Computed values

An In atom (bonded to 5 O; 3.13 Å from the defect) at interstitial H (charge -1; as H on metal; nearest metals Ga at 1.8 Å, In at 1.9 Å, Ga at 2.7 Å, Zn at 3.0 Å and In at 3.1 Å) in a-InGaZnO<sub>4</sub> was studied in r2SCAN meta-GGA (remark: such values missed their lab check, which had only other elements; a learned potential made the glass; usually not the lowest form at this charge), where its quadrupole coupling C_Q of ¹¹⁵In equals -187 MHz and its field-gradient asymmetry η equals 0.31.